At the VASP (PBEsol with hybrid band edges) level, CuI:Li,Ag ([Li] = 10^18 cm⁻³, [Ag] = 10^19.5 cm⁻³) grown at 150 °C with anion share 1 shows a log10 of the holes per cm³ of 18.84, an acceptor level of 0.150 eV, a log10 of the compensating charge per cm³ of 15.28, a log10 of the solubility per cm³ of 21.03 and a supersaturation of -0.129 eV.
According to VASP (PBEsol with hybrid band edges), WS2 with Nb impurities at 10^20.54 cm⁻³, grown at 1100 °C under conditions corresponding to 0.6 on a scale from anion-poor (0) to anion-rich (1) has a log10 of the holes per cm³ of 20.54, an acceptor level of 0.186 eV and a supersaturation of 0.114 eV.
According to VASP (PBEsol with hybrid band edges), GaP:Be (35% GaAs, [Be] = 10^19.25 cm⁻³, growth temperature 1000 °C, anion share 0.45) has a log10 of the holes per cm³ of 19.24, a log10 of the compensating charge per cm³ of 17.05 and a supersaturation of -0.306 eV.
According to VASP (PBEsol with hybrid band edges), CdTe with Na impurities at 10^16.5 cm⁻³, grown at 450 °C under conditions corresponding to 1 on a scale from anion-poor (0) to anion-rich (1) has a log10 of the holes per cm³ of 15.28, an acceptor level of 0.0498 eV and a log10 of the compensating charge per cm³ of 16.17.
According to VASP (PBEsol with hybrid band edges), the 4H polytype of SiC containing 10^19.7 Al dopant atoms/cm³ after growth at 2000 °C with anion share 0.8 has a log10 of the holes per cm³ of 17.24, an acceptor level of 0.354 eV and a supersaturation of -0.279 eV.
At the DFT code (r2SCAN) level, as-grown diamond (C) with 10^19 cm⁻³ B doping (growth temperature 1500 °C) shows a log10 of the holes per cm³ of 17.80, a log10 of the solubility per cm³ of 20.04 and a supersaturation of -0.753 eV.
According to HSE (25% exact exchange in Si, 33% in Ge) defect energies with mass action, Ga-doped Ge with a doping level of 10^20.18 cm⁻³ and a growth temperature of 600 °C has a log10 of the holes per cm³ of 20.18 and a supersaturation of -0.170 eV.
At the VASP (PBEsol with hybrid band edges) level, ZnTe, doped with 10^20.5 cm⁻³ Ag, grown at 1000 °C with anion share 1 shows a log10 of the holes per cm³ of 19.50, a log10 of the solubility per cm³ of 20.29 and a supersaturation of 0.0339 eV.
At the VASP (PBEsol) level, WSe2 with Ta impurities at 10^20.6 cm⁻³, grown at 950 °C under conditions corresponding to 0.6 on a scale from anion-poor (0) to anion-rich (1) shows a log10 of the holes per cm³ of 20.60, an acceptor level of 0.0789 eV and a supersaturation of -0.342 eV.
At the DFT code (r2SCAN) level, SnSe with Ag impurities at 10^20.3 cm⁻³, grown at 600 °C under conditions corresponding to 1 on a scale from anion-poor (0) to anion-rich (1) shows a log10 of the holes per cm³ of 20.39, an acceptor level of 0.000865 eV, a log10 of the compensating charge per cm³ of 16.54, a log10 of the solubility per cm³ of 19.98 and a supersaturation of 0.0866 eV.
At the VASP (PBEsol with hybrid band edges) level, GaAs, doped with 10^18.4 cm⁻³ Be, grown at 500 °C with anion share 0.5 shows a log10 of the holes per cm³ of 18.40, an acceptor level of 0.0202 eV, a log10 of the compensating charge per cm³ of 12.86 and a supersaturation of -0.269 eV.
At the DFT code (r2SCAN) level, BAs with Be impurities at 10^18.5 cm⁻³, grown at 900 °C under conditions corresponding to 1 on a scale from anion-poor (0) to anion-rich (1) shows a log10 of the holes per cm³ of 18.40 and a supersaturation of -0.464 eV.